| formula | symmetry | case | method | remark | distance from the Cl atom to its nearest neighbour, Al (charge +2) [Å] |
|---|---|---|---|---|---|
| ScAl7N8 | No. 8 | chlorine in an interstitial position, an ordered alloy | DFT (r2SCAN) | the guest may have taken a host atom's site | 2.29 |